Calculated properties

Crystal  Space group  Theory  Colour CIELAB (L*)  Colour CIELAB (a*)  Colour CIELAB (b*)  Colour CIELAB (C*)
Ti2CN  P4/mmm, tetragonal  DFT (r2SCAN)  63  2  -6  6
RhIrZn2  Cm  DFT (r2SCAN)  82  -1  -1  2
Cr3Ge  Pm-3n, cubic  DFT (r2SCAN)  78  1  -1  2
La2Ni2SbP  P-6m2, hexagonal  DFT (r2SCAN)  72  1  9  9
Y5Te3  P63/mcm, hexagonal  r²SCAN+rVV10  75  1  9  9
Sc3Co2Cu  P4/mmm, tetragonal  DFT (r2SCAN)  72  1  -1  1
Pt8Cu2Sb  C2/m, monoclinic  DFT (r2SCAN)  84  0.00  5  5
SrRh2Ge2  I4/mmm, tetragonal  DFT (r2SCAN)  72  4  -2  5
NbVFe2  P4/mmm, tetragonal  DFT (r2SCAN)  78  2  1  3
Y2GaSi2  P4/mbm, tetragonal  DFT (r2SCAN)  79  -4  2  4
Rb2LiNiCl6  P-3m1, trigonal  r²SCAN+U+rVV10  31  4  -19  19
Hf4C2Se  R-3m  DFT (r2SCAN)  72  3  10  10